Calculated properties

crystal; system; theory; remark; result
bare m-HfO2(-111) surface; "surface Hf atom (bonded to 6 O, and to F of the adsorbate; 1.3 Å below the adsorbate-free surface's top heavy atom; one of 2 alike) beside intact adsorbed WF6, surface coverage 0.76 nm⁻²"; HSE06 ΔSCF on r2SCAN+rVV10 geometries; "its lab check passed, but had no case like this; at best metastable, as a reacted form is lower; less sure for a transition metal in a compound"; core-level Hf 4f7/2 binding-energy shift (relative to the substrate's own line) 0.18 eV
α-cristobalite SiO2(101) slab with single (Q3) silanols at a coverage of 4.9 nm⁻²; "Hf atom (in C4H9Cl2HfO; bonded to O and 2 Cl, and to 2 O of the surface) of the adsorbed product of the step O-HfCl3* + tBuOH → O-HfCl2(OtBu)* + HCl (earlier: HfCl4 binds at O-H and loses Cl as HCl), surface coverage 0.61 nm⁻²"; PBEsol ΔSCF on r2SCAN+rVV10 geometries; "not checked against measurements; the product may have lower forms; less sure for a transition metal in a compound"; core-level Hf 4f7/2 binding-energy shift (relative to Hf bonded to 4 Cl in gaseous HfCl4) -1.52 eV